Task: estimate the transition-state theory on rev-vdW-DF2//r2SCAN+rVV10 result for the reaction [C2H3O2]* + Mo(C6H6)2 → [C2H3O2]Mo(C6H6)* + C6H6 at a full inhibitor layer of acetic acid (bound by AcOH + OH* → C2H3O2* + H2O; 3.4 per nm²), less one molecule per cell, on amorphous SiO2 with 4.1 OH per nm² (1.45 nm² cell, gas at 10 Pa) (remark: not checked against measurements; a structure isn't fully relaxed; from a constrained structure, not a true saddle; one patch of a glass that a learned potential made; the slab has a lower form; with estimated vibrations).
Answer: log10 of the net rate per site in s⁻¹ at 150 °C, for this reaction in the absence of competing ones -15.1, log10 of the net rate per site in s⁻¹ at 250 °C, for this reaction in the absence of competing ones -12.3 and log10 of the net rate per site in s⁻¹ at 350 °C, for this reaction in the absence of competing ones -10.4

Task: estimate the transition-state theory on r2SCAN+rVV10 result for the reaction Hf(NMe2)4 → C8H23HfN4* + H* (by C-H scission; Hf(NMe2)4 = tetrakis(dimethylamido)hafnium) at a full inhibitor layer of thiophene (bound by thiophene → C4H3S* + ½ H2; 4.7 per nm²), less one molecule per cell, on clean copper (111) surface (1.48 nm² supercell, gas pressure 10 Pa) (remark: not checked against measurements; with estimated vibrations).
Answer: Arrhenius activation energy for reaction from the adsorbed state (250 °C) 1.23 eV, log10 of the pre-exponential factor for the reaction from the adsorbed state in s⁻¹ at 250 °C 9.9, log10 of the forward rate constant from the adsorbed state (s⁻¹) at 250 °C -2.0 and log10 of the probability of reaction per gas-surface collision at 250 °C -13.8

Task: estimate the DFT (r2SCAN) result for an O atom (bonded to 2 In and 2 Zn; 3.24 Å from the defect) at interstitial H (charge +1; as a hydroxyl; nearest metals Zn at 2.3 Å, Ga at 2.4 Å, In at 2.5 Å, In at 2.8 Å and Zn at 3.0 Å) in a-InGaZnO<sub>4</sub> (cooling rate 3 K/ps) (remark: not checked against measurements; a learned potential made the glass; includes a lasting rearrangement of the glass; without the cell's charged background, about 0.2 eV higher per unit of positive charge; with the core hole its sign may differ).
Answer: initial-state contribution to the O 1s binding energy shift from the average over O atoms in the defect-free film 0.38 eV and O 1s binding energy shift in the initial-state approximation, relative to the same atom without the defect 0.05 eV

Task: estimate the one-shot HSE06 on r2SCAN+rVV10 orbitals and geometries result for an isolated slab with 3 metal-atom layers built from bulk P21/c ZrO<sub>2</sub> in the (100) orientation (no adsorbates) (remark: this method missed its lab check; the k-mesh can miss a band edge).
Answer: bulk-referenced ionization potential on the side with the higher vacuum level 8.66 eV and IE from the bulk valence band edge (lower-E<sub>vac</sub> face) 7.49 eV

Task: estimate the optB88-vdW//rev-vdW-DF2 result for CN adsorbed on Al-terminated θ-CuAl<sub>2</sub>(001) (A = 1.46 nm²) (remark: not checked against measurements; the surface itself rearranges; lies above a mixture of thinner and denser layers in rev-vdW-DF2).
Answer: Ē_f per adsorbate (θ = 5.5 nm⁻², zero of energy: CH<sub>4</sub>(g), NH<sub>3</sub>(g), H<sub>2</sub>(g)) 2.07 eV and Ē_f per adsorbate (θ = 8.2 nm⁻², zero of energy: CH<sub>4</sub>(g), NH<sub>3</sub>(g), H<sub>2</sub>(g)) 2.18 eV

Task: estimate the r2SCAN-D4//ωB97X-D3(BJ) result for the gas-phase dissociative electron attachment e⁻ + PH(iPr) → P(iPr)⁻ + H (remark: not checked against measurements).
Answer: 0 K thermochemical limit for the reaction 2.44 eV

Task: estimate the HSE06 on r2SCAN geometries result for an O atom (bonded to 3 Ga; 3.21 Å from the defect) at interstitial H (charge +1; as a hydroxyl; nearest metals Ga at 2.3 Å, Ga at 2.4 Å, Ga at 2.5 Å, Ga at 2.7 Å and Ga at 3.1 Å) in amorphous Ga2O3 (remark: such values missed their lab check; a learned potential made the glass).
Answer: C_Q (e²qQ/h) of ¹⁷O 5.92 MHz

Q: What does HSE06 ΔSCF on r2SCAN+rVV10 geometries give for a surface N atom (bonded to H and Si, and to Si of the adsorbate; 0.3 Å below the adsorbate-free surface's top heavy atom) beside reacted SiHMe3 (split into C3H9Si (on N) and H (on Si)) on amorphous Si3N4 with 4.3 NH2 and 4.3 NH per nm² (coverage 0.86 per nm²) (remark: its lab check passed, but had no case like this; one small patch, and a learned potential made the glass; the surface is metastable, as it has a lower form; other products may be lower)?
A: The N 1s binding energy (referenced to the vacuum level of the adsorbate-free surface, calibrated to one measured line) is 401.48 eV and the nitrogen 1s core-electron binding energy shift (ΔCEBE) from the same level in the substrate is 0.40 eV.

Q: What does harmonic transition-state theory on RPBE//rev-vdW-DF2 give for the elementary step CH<sub>2</sub>CH* → C<sub>2</sub>H<sub>2</sub>* + H* on the Si-terminated (011) surface of MnP-type RhSi (axes b < a < c)?
A: The log10 k<sub>fwd</sub> (s⁻¹) at 200 °C is -2.4, the log10 k<sub>fwd</sub> (s⁻¹) at 300 °C is 0.1, the log10 k<sub>fwd</sub> (s⁻¹) at 400 °C is 1.8 and the log₁₀(k_−1/s⁻¹), reverse step, per site with θ = 1 for each reacting adsorbate, T = 300 °C is 3.1.

Task: estimate the HISS result for a technetium substitutional on hafnium in monoclinic hafnium oxide (spin-polarized, total moment 1 μB at charge state +2 and 2 μB at charge state +1) (remark: the host also self-traps holes; such values missed their lab check).
Answer: E<sub>em</sub> for hole capture at q = +1 (vertical, if radiative) 0.13 eV and vertical valence-band-to-defect transition energy, initial charge +2 2.25 eV

Task: estimate the optB88-vdW//r2SCAN+rVV10 result for the reaction MoCl5 → MoCl4* + Cl* at a full inhibitor layer of 1,3-diisopropylimidazol-2-ylidene (bound by IiPr → C9H15N2* + ½ H2; 1.3 per nm²) on clean tungsten (110) surface (supercell area of 1.48 nm²) (remark: not checked against measurements; an unconfirmed saddle; the inhibitors move aside, over an unknown barrier).
Answer: transition-state energy relative to the separated reactants -5.57 eV, reaction barrier from the adsorbed state 0.11 eV and ΔE<sub>TS</sub> = E<sub>TS</sub>(with inhibitor) − E<sub>TS</sub>(without inhibitor), best site on each surface 0.43 eV

Task: estimate the r2SCAN+rVV10 result for MeNCH2 adsorbed on hydroxylated α-Al2O3(0001), with 15.3 bridging OH per nm² (coverage 0.73 per nm², intact).
Answer: closest H···N hydrogen-bonding contact, surface O-H as donor 2.01 Å, largest Δd(C-N) on adsorption 0.003 Å and largest Δd(C-H) on adsorption -0.002 Å

Q: What does hybrid DFT (HSE06) give for Re on Si's site in diamond cubic Si [Fd-3m] (in its lowest form at each charge)?
A: The ε(0/-1) − E<sub>VBM</sub> at ΔV/V = -1.5% (hydrostatic) is 0.450 eV, the ε(0/-1) − E<sub>VBM</sub> at ΔV/V = +1.5% (hydrostatic) is 0.473 eV, the (0/-1) transition level above the valence band maximum under -2% biaxial (001) in-plane strain, for the lowest-energy orientation is 0.391 eV, the (0/-1) transition level above the valence band maximum under +2% biaxial (001) in-plane strain, for the lowest-energy orientation is 0.343 eV, the defect level E(0/-1) − E<sub>v</sub> in the most stable orientation, uniaxially stressed along [110] to -1% strain is 0.394 eV and the defect level E(0/-1) − E<sub>v</sub> in the most stable orientation, uniaxially stressed along [110] to +1% strain is 0.432 eV.

Task: estimate the r2SCAN+rVV10 result for a free-standing (111) slab of polar orthorhombic (Pca21) Hf<sub>0.5</sub>Zr<sub>0.5</sub>O<sub>2</sub> with 5 cation layers (polarized along c, alternating planes of hafnium and zirconium, 4 oxygen per 45 Å² of each face exchanged for 2 fluorine apiece) (remark: not checked against measurements).
Answer: bond length averaged over cation layer 1 counting inward from the face toward which the polarization points 2.096 Å, bond length averaged over cation layer 2 counting inward from the face toward which the polarization points 2.135 Å, bond length averaged over cation layer 3 counting inward from the face toward which the polarization points 2.127 Å, bond length averaged over cation layer 4 counting inward from the face toward which the polarization points 2.118 Å and bond length averaged over cation layer 5 counting inward from the face toward which the polarization points 2.108 Å

Q: What does PBEsol ΔSCF on r2SCAN+rVV10 geometries give for a Cl atom (bonded to 3 Zn of the surface) of reacted MoO2Cl2 (split into ClMoO2 (on F, O and Zn) and Cl (on Zn)) on fluorinated wurtzite ZnO(10-10), with 11.9 F per nm² (coverage 0.75 per nm²) (remark: its lab check passed, but had no case like this; the surface is metastable, as it has a lower form; other products may be lower)?
A: The Cl 2p3/2 binding energy (referenced to the vacuum level of the adsorbate-free surface, calibrated to one measured line) is 205.83 eV.

Task: estimate the HSE06 on r2SCAN geometries result for a Zn atom (bonded to 4 O; 3.38 Å from the defect) at interstitial H (charge -1; as a hydroxyl; nearest metals Ga at 2.4 Å, Zn at 2.6 Å, In at 2.9 Å, Zn at 3.0 Å and Zn at 3.0 Å) in amorphous In-Ga-Zn oxide (In:Ga:Zn = 1:3:2) (remark: such values missed their lab check; a learned potential made the glass; metals trap two of the electrons, and in HSE06 such forms are almost never as stable as charge +1; includes a lasting rearrangement of the glass).
Answer: nuclear quadrupole coupling constant C_Q of ⁶⁷Zn 25.2 MHz

Task: estimate the ωB97M-V/SMD//B3LYP-D4 result for the second transition state in the aqueous cleavage of the Si-Si bond of Si(SiH3)2(OH)-SiH3 (a cluster model of silicon) by F⁻ with NH4⁺ (3 further explicit waters, etchant at 1 mol/L, its parts already together, associative path; at this point: Si-Si breaks).
Answer: WBI of the Si–Si bond to the leaving group 0.15, net atomic charge of the silicon centre from intrinsic atomic orbitals 1.07 e and intrinsic atomic orbital (IAO) charge of the departing silicon -0.24 e

Q: What does r2SCAN+rVV10//rev-vdW-DF2 give for the process Ti(NH)I<sub>2</sub>(a) → Ti(HI)NI(a) at the N/Ti-terminated TiN(100) surface (remark: this method puts whole depositions too far uphill)?
A: The ΔE of reaction with adsorbates at infinite separation is 2.75 eV.

Q: What does RPBE//rev-vdW-DF2 give for CH<sub>3</sub>CNHCH<sub>2</sub>(a) → CH<sub>3</sub>CNHCH(a) + H(a) on the Ir(111) facet?
A: The E<sub>a</sub> from the adsorbed reactant is 0.61 eV.

Task: estimate the DFT (LDA) result for Ruddlesden-Popper Sr2TiO4 with 2 Ba for Sr in 4 formula units (lowest arrangement found, stress-free, space group Pmma, the ideal Ruddlesden-Popper cell's axes a ≤ b, single domain at 0 K and fixed strain) (remark: the same calculation in r2SCAN+rVV10 missed its lab check).
Answer: average static permittivity ⟨ε<sub>s</sub>⟩ 69.4, static relative permittivity along the a axis 94.2, static dielectric constant along b 94.2 and static permittivity ε<sub>c</sub> 19.8

Q: What does r2SCAN + Landauer transport give for the (102) twin boundary in MnP-type NiSi (remark: this method missed its lab check on pure metals' clean boundaries)?
A: The area-specific resistance is 1.12 fΩ m², the mean reflection coefficient for electrons is 39.5 % and the specific Landauer conductance (per unit area) is 0.3533 ×10¹⁵ S/m².

Task: estimate the RPBE//rev-vdW-DF2 result for the reaction Ru(cyclo[C(CHCH3)CHCHCHCHCH])(CH2CHCHCH2)* → Ru(CH2CHCHCH2)* + cyclo[C(CHCH3)CHCHCHCHCH]* on Ru(10-11) (remark: this method puts whole depositions too far uphill; a bond is so stretched that an adsorbate may be little more than its pieces).
Answer: ΔE of reaction with adsorbates at infinite separation -0.47 eV

Q: What does CCSD(T)//ωB97X-D3(BJ) give for H atom elimination from RuH<sub>2</sub>F<sub>2</sub> upon gas-phase electron capture to leave the RuHF<sub>2</sub>⁻ anion (remark: not checked against measurements)?
A: The 0 K thermochemical limit for the reaction is 0.42 eV.

Q: What does HSE06 on r2SCAN geometries give for an extra Cu atom in OSG (SiCOH) with a methyl group on every Si (q = +1 e, averaged over the simulation cells) (remark: not checked against measurements; the glass is a bond-switching model; a saddle is unconfirmed)?
A: The E<sub>m</sub> for migration 10 Å away from the lowest-energy site is 0.84 eV.

Q: What does harmonic transition-state theory on RPBE//rev-vdW-DF2 give for the reaction CH3N(CH2)CH3* → CH3N(CH2)CH2* + H* on Mo(110)?
A: The log10 k<sub>fwd</sub> (s⁻¹) at 200 °C is 6.4, the log10 k<sub>fwd</sub> (s⁻¹) at 300 °C is 7.5, the log10 k<sub>fwd</sub> (s⁻¹) at 400 °C is 8.3 and the log₁₀(k_−1/s⁻¹), reverse step, per site with θ = 1 for each reacting adsorbate, T = 300 °C is 3.4.

Task: estimate the r2SCAN on HSE06 geometries result for the Cu<sub>Si</sub> defect in 4H-SiC (4H polytype, charge -1, spin 1, on the hexagonal site of Si, about C3v symmetry, nucleus: C with 4 Si at 1.88 to 1.89 Å, 4.8 Å from the atom with the most spin, mean of 3 alike) (remark: not fully relaxed; in a test radical the isotropic part was over 25% off the all-electron value).
Answer: ¹³C Fermi contact term a 3.01 MHz and axial component b of the carbon-13 hyperfine tensor (A∥ = a + 2b) 0.99 MHz

Q: What does scalar-relativistic r2SCAN give for an isolated pair of neutral K and Cu atoms (lowest electronic state found)?
A: The energy gap between the two lowest electronic configurations found at 0.35 Å is 0.96 eV, the energy gap between the two lowest electronic configurations found at 0.4 Å is 0.49 eV and the energy gap between the two lowest electronic configurations found at 0.6 Å is 0.23 eV.

Task: estimate the rev-vdW-DF2 result for the ring-to-chain isomerization of adsorbed C6 on Rh(211) (chain-C6: a chain of bare carbon atoms, ring-C6: a ring of bare carbon atoms).
Answer: C–C distance at the transition state (breaking bond) 2.14 Å, magnitude of the imaginary frequency at the transition state in the rigid-slab approximation 446 cm^-1, net Bader charge on the adsorbate in the activated complex -1.18 e and zero-point vibrational energy correction to the forward reaction barrier -0.06 eV

Q: What does PW6B95-D3(BJ)//ωB97X-D3(BJ) give for the gas-phase silylation SiH2I2 + SiH4 → SiH3SiH2I + HI (remark: not checked against measurements)?
A: The Δ‡H at 298 K (singlet PES, referenced to separated reactants) is 186.2 kJ mol⁻¹.

Task: estimate the r2SCAN + T-matrix and Boltzmann transport result for the F<sub>O</sub> defect in periclase (MgO) (q = +1, n<sub>def</sub> = 1 × 10²⁰ cm⁻³, no scattering by free carriers) (remark: this method missed its lab check on dopants that give free carriers).
Answer: lattice thermal conductivity at room temperature with defect scattering from the mass difference only 53.6 W m-1 K-1

Q: What does r2SCAN+rVV10//rev-vdW-DF2 give for the reaction Ru(Me-amd)2(CO)2* → Ru(CH3NC(CH3)NCH2)(Me-amd)(CO)2* + H* on Al-terminated RuAl(100) (Me-amd: N,N'-dimethylacetamidinate) (remark: this method puts whole depositions too far uphill)?
A: The ΔE of reaction with adsorbates at infinite separation is -1.74 eV.

Task: estimate the DFT (r2SCAN) result for polar orthorhombic (Pca21) Hf0.5Zr0.5O2 with Ti on 6.25% of the cation sites ((001) film at +2% biaxial strain, one quasi-random Hf15Zr15Ti2O64 cell) (remark: not checked against measurements).
Answer: unit-cell dimension a 5.370 Å, b-axis lattice parameter 5.131 Å and c 5.020 Å